O at the fcc Cu Σ27(115)[1-10] symmetric tilt grain boundary, one segregated atom for every 1.00 nm² of boundary
functional: DFT-r2SCAN
remark: this method missed its lab check
lowest segregation energy, referenced to an interstitial site in bulk Cu (negative values favour segregation): -0.80 eV

C-segregated Cu(001)/TiN(001) coincidence interface, 1 solute per 0.83 nm², 13:9 surface unit cell match, twist angle 33.7°, TiN strain 1.5% and 1.5%
functional: DFT-r2SCAN
remark: not checked against measurements; an idealized interface, with no sites tried inside the TiN
lowest segregation energy, referenced to an interstitial site in bulk Cu (negative values favour segregation): -1.45 eV

O at the coincidence-site-lattice (CSL) interface of Cu(111) and trigonal Ta2N(0001) with Ta termination, most stable interstitial site, 0.72 nm² per solute atom, 13:9 coincidence of surface unit cells, 13.9° in-plane rotation, strain in Ta2N of -1.2% and -1.2%
functional: DFT-r2SCAN
remark: not checked against measurements; an idealized interface, with no sites tried inside the Ta2N
segregation energy from interstitial solution in bulk copper (negative when the solute is bound): -2.54 eV

interfacial C in the Cu(111)/SiO2(0001) coincidence interface (crystalline SiO2, α-quartz structure, O-terminated), 1 solute per 0.66 nm², 4:1 surface unit cell match, twist angle 0°, SiO2 strain 2.8% and 2.8%
functional: DFT-r2SCAN
remark: not checked against measurements; an idealized interface, with no sites tried inside the SiO2; a lower, rearranged form isn't counted
lowest segregation energy, referenced to an interstitial site in bulk Cu (negative values favour segregation): -0.49 eV